formula  system  theory  remark  defect formation energy of the +4 charge state for EF at the valence band edge [eV]  defect formation energy of the +3 charge state for EF at the valence band edge [eV]
ε-silver vanadium oxide  C_{O} defect, site 4i at 0.32 0 0.36, in equilibrium with the phases into which the crystal would decompose  r2SCAN with HSE06 band edges  further charges may be stable  -0.32  0.94